First-principles data

Cmcm YGe(010) on Pnnm CaBr2(010); r2SCAN+rVV10 with HSE06 band edges (remark: this method failed a lab check: a barrier's change between two metals on one substrate); n-type SBH 0.676 eV; p-type SBH 5.21 eV
tetragonal Hf3Ge2 (100)/cubic strontium oxide (100) interface; r2SCAN+rVV10 (remark: this method failed a lab check: work of separation); interfacial work of separation 2.03 J/m^2
silicon (001) covered by titanium disilicide; DFT (r2SCAN); areal energy density of the interface 1.54 J/m^2
Re2Hf3Li [P4/nmm]; DFT (r2SCAN); D_calc 14.49 g/cm³; energy relative to competing phases 15 meV per atom; cohesive energy per atom 6.19 eV per atom; N(E_F) 0.66 per eV per atom
cubic sodium bromide (110)/cubic titanium nickel tin (110) stack, lattice match 2; r2SCAN+rVV10 with HSE06 band edges; hole barrier from NaBr into TiNiSn -3.94 eV; electron barrier from TiNiSn into NaBr 0.803 eV
iridium (001) in contact with tetragonal zirconia-structured zirconia (101); r2SCAN+rVV10 with HSE06 band edges; n-type SBH 2.35 eV
film of cubic silver (111) on rhombohedral Ba3Nb2O8 (0001), lattice match 2; r2SCAN+rVV10 with HSE06 band edges (remark: this method failed a lab check: a barrier's change between two metals on one substrate); n-type SBH 2.95 eV; p-type SBH 3.24 eV
Ni(001) on Pb-ended PbTiO3(100) (tetragonal perovskite structure); r2SCAN+rVV10; equilibrium interfacial distance d_0 2.12 Å
Fd-3m ScNi2(111) on P63mc CdBr2(0001) [4H polytype], fit 2; r2SCAN+rVV10 with HSE06 band edges (remark: this method failed a lab check: a barrier's change between two metals on one substrate); n-type SBH 0.114 eV; p-type SBH 3.77 eV
NH4NaLi2Lu3Be2F17 [R3]; hybrid DFT (HSE06); theoretical smallest valence-to-conduction band separation at the same k-point 8.89 eV
titanium dioxide (100) [P42/mnm]/cubic carbon (110) stack; r2SCAN+rVV10 with HSE06 band edges; hole barrier from TiO2 into C -1.68 eV; electron barrier from C into TiO2 -3.61 eV
Hg0.25Zn0.75Se0.5Te0.5/Hg0.1875Cd0.5Mg0.3125S0.5Se0.5, (001) orientation, at the in-plane lattice constant of InP; HSE06 + spin-orbit coupling; electron barrier from Hg0.25Zn0.75Se0.5Te0.5 into Hg0.1875Cd0.5Mg0.3125S0.5Se0.5 -0.345 eV; hole barrier from Hg0.25Zn0.75Se0.5Te0.5 into Hg0.1875Cd0.5Mg0.3125S0.5Se0.5 0.966 eV; theoretical band gap of Hg0.25Zn0.75Se0.5Te0.5 1.24 eV; theoretical band gap of Hg0.1875Cd0.5Mg0.3125S0.5Se0.5 1.86 eV
Fm-3m Rh2P(110) on P63mc AlN(11-20); r2SCAN+rVV10; minimum distance across the interface d_min 2.13 Å; interfacial dipole energy 0.544 eV
cubic LaZn (110)/cubic calcium sulfide (100) interface; r2SCAN+rVV10 (remark: this method failed a lab check: work of separation); interfacial work of separation 0.720 J/m^2
thortveitite-type indium germanate [C2/m]; hybrid DFT (HSE06); theoretical smallest valence-to-conduction band separation at the same k-point 3.86 eV; theoretical SOC-corrected band gap 3.86 eV; vs measured: band gap 4.43 eV
cubic lithium telluride (110)/cubic sodium selenide (110) interface, lattice match 3; r2SCAN+rVV10; interfacial work of separation 0.854 J/m^2; minimum distance across the interface d_min 2.72 Å; interfacial dipole energy 1.05 eV